HISS gives a (0001)-oriented film of Pd3Rh2 (t_film ≈ 11 Å, surface ∥ parent {111}_cubic, outermost Rh → Ru) an E_vac − E_F of 5.58 eV.
HSE predicts that F substituting for O (site 3 of 6) in ZnIn2VO6 in P1 (1 in 18) has a relative change in volume per atom of 1.109 %.
r²SCAN predicts that neutral V_N (next to 5 Hf and 1 Ti) in rhombohedral TiHf6N7 in R-3, no. 148 (periodic cell with 28 atoms) has a mean outward relaxation of the nearest neighbours around the defect of 0.027 Å and a greatest distance moved by any host atom of 0.080 Å.
r²SCAN gives a neutral Cu-on-Se antisite in Sr2Cu2SSeF2 in P4mm (32-atom cell) (remark: doubtful) a total spin magnetic moment of the cell of 1 Bohr magnetons.
LDA gives Na_Nb in rock-salt NbC (site fraction 1/16) a density of states N(E) averaged over approximately E_F ± 0.4 eV of 0.361 states/eV per atom.
GGA-PBEsol gives monoclinic Al5Mg7Sr in Cm, no. 8 a density of states N(E) averaged over approximately E_F ± 0.4 eV of 0.399 states/eV per atom.
SevenNet-l3i5 (machine-learned potential) gives triclinic Ru4YAs10P2 in P1, no. 1 a transverse elastic wave velocity in the polycrystal of 2.144 km/s and a θ_D^el of 274.8 K.
HSE gives neutral Se_S (site 5 of 6) in rhombohedral ordered Hg0.25Zn0.75S0.75Se0.25 in R3m, no. 160 (vs. pure elements, 48 atoms/cell) an energy of formation of 0.16 eV.
GGA-PBEsol gives the (100) surface of Ti6RhNi5 in C2/m (6.4 Å film) a mean nearest-neighbour distance of 2.501 Å, a slab thickness between the outermost nuclei of 4.381 Å and a closest atom–atom distance of 2.403 Å.
r2SCAN+rVV10 gives orthorhombic RhZr in Cmcm, no. 63 a density of states N(E) averaged over approximately E_F ± 0.4 eV of 0.496 states/eV per atom.
r²SCAN predicts that neutral V_Pd (site 5 of 5) in tetragonal BiPd14Zr in P4/mmm, no. 123 (periodic cell with 32 atoms) has a mean outward relaxation of the nearest neighbours around the defect of -0.040 Å and a greatest distance moved by any host atom of 0.096 Å.
r2SCAN+SOC predicts that Ni_Rh (site 2 of 3) in orthorhombic GaRh4La2As3 in C222, no. 21 (site fraction 1/12) has a density of states N(E) averaged over approximately E_F ± 0.4 eV of 0.607 states/eV per atom.
B1WC predicts that neutral V_N (site 3 of 7) in monoclinic Al2Ga4InN7 in Cm, no. 8 (periodic cell with 42 atoms) (remark: doubtful) has a calculated width of the largest electronic gap close to E_F of 1.270 eV, a total spin magnetic moment of the cell of 0.500 Bohr magnetons and a max. atomic spin moment m_s of 0.069 Bohr magnetons.
GGA-PBEsol predicts that C_N in tetragonal AuRhSr2N in P4/mmm, no. 123 (site fraction 1/6) has a density of states N(E) averaged over approximately E_F ± 0.4 eV of 0.377 states/eV per atom.
HSE predicts that a neutral S vacancy (site 3 of 4) in ZrTaMo2S8 in P-6m2 (36-atom cell, from the pure elements) (remark: doubtful: it includes the strain energy of another functional's geometry) has an energy of formation of 3.35 eV.
GGA-PBEsol predicts that LaCoNiAs2 in I-4m2 has a C13 of 93.73 GPa, a C33 of 115.1 GPa, a C44 of 58.82 GPa, a max. atomic spin moment m_s of 0.542 Bohr magnetons, a Poisson's ratio (Voigt–Reuss–Hill average) of 0.330 and a v_L (polycrystal) of 4.588 km/s.
HSE predicts that Sc_Ti in tetragonal ordered Hf0.8Ti0.2C in I4/m, no. 87 (site fraction 1/4) has a substitutional energy of 0.78 eV.
GGA-PBEsol predicts that Co substituting for Ir in IrNi6Cu in P4/mmm (1 in 4) has a density of states N(E) averaged over approximately E_F ± 0.4 eV of 1.417 states/eV per atom, a spin polarization near E_F of -32.37 %, a total spin magnetic moment of the cell of 14.62 Bohr magnetons and a max. atomic spin moment m_s of 1.872 Bohr magnetons.
GGA-PBEsol predicts that Li substituting for Zn in Cu3Zn in I4/mmm (1 in 9) has a substitutional energy of 0.20 eV.
vdW-DF3-opt2 predicts that the (110) face of orthorhombic GaIrGe2 in Cmcm, no. 63 (3.6 Å thick) has an E_vac − E_F of 4.59 eV.
r2SCAN+SOC predicts that the (100) face of tetragonal Pd2SrSi2 in I4/mmm, no. 139 (10.7 Å thick) has a density of states N(E) averaged over approximately E_F ± 0.2 eV of 0.512 states/eV per atom.
r²SCAN predicts that the (110) face of monoclinic PdCo4Mn in P2/m, no. 10 (8.9 Å thick) has a magnetic moment of 1.98 Bohr magnetons per atom.
HSE06+D3(BJ) predicts that neutral V_Se (site 2 of 6) in trigonal ordered GaTe0.125Se0.75S0.125 in P3m1, no. 156 (vs. pure elements, 48 atoms/cell) (remark: doubtful: it includes the strain energy of another functional's geometry) has an energy of formation of 3.55 eV.
GGA-PBEsol predicts that neutral Li_i in rhombohedral BiMgO3 in R-3, no. 148 (periodic cell with 70 atoms) has a calculated width of the largest electronic gap close to E_F of 0.708 eV and a calculated E_LUMO − E_HOMO of 0.000 eV.